Crystal & Functional & Remark & Result \\
\hline
the reaction CH3CHO* → CH2CHO* + H* on Ru(0001) & harmonic transition-state theory on RPBE//rev-vdW-DF2 & - & log₁₀ of the forward rate constant k$_f$ (s⁻¹) at 200 °C 10.8; log₁₀ of the forward rate constant k$_f$ (s⁻¹) at 300 °C 11.2; log₁₀ of the forward rate constant k$_f$ (s⁻¹) at 400 °C 11.5; log10 of the reverse rate constant in s⁻¹ at 300 °C, per site at unit coverages 8.0; log10 of the reaction probability per gas-surface collision at 300 °C -5.4 \\
reaction Ti(N(CH3)2)(Cp)* → Ti(Cp)* + N(CH3)2* on Si-terminated C49-TiSi2(021) (axes a < c < b) & harmonic transition-state theory on r²SCAN+rVV10//rev-vdW-DF2 & the same calculation in rev-vdW-DF2 missed its lab check on barriers; no saddle was found on the path & log₁₀ of the forward rate constant k$_f$ (s⁻¹) at 200 °C 12.9; log₁₀ of the forward rate constant k$_f$ (s⁻¹) at 300 °C 13.1; log₁₀ of the forward rate constant k$_f$ (s⁻¹) at 400 °C 13.1; log10 of the reverse rate constant in s⁻¹ at 300 °C, per site at unit coverages 5.1 \\